Simulation summary

transition-state theory on optB88-vdW//r2SCAN+rVV10 predicts that the reaction O-H* + Ru(EtCp)2 → O-Ru(EtCp)* + EtCpH (Ru(EtCp)2 = bis(ethylcyclopentadienyl)ruthenium) at a full inhibitor layer of dichlorodimethylsilane (bound by SiMe2Cl2 + H* → SiC2H6Cl* + HCl; 2.8 per nm²) on amorphous SiO2 with 4.1 OH per nm² (1.45 nm² cell, gas at 10 Pa) (remark: not checked against measurements; one patch of a glass that a learned potential made; the slab has a lower form; with estimated vibrations) has a common logarithm of the net per-site reaction rate in s⁻¹ at 150 °C, competition from other reactions ignored of -20.3, a common logarithm of the net per-site reaction rate in s⁻¹ at 250 °C, competition from other reactions ignored of -16.7 and a common logarithm of the net per-site reaction rate in s⁻¹ at 350 °C, competition from other reactions ignored of -14.5.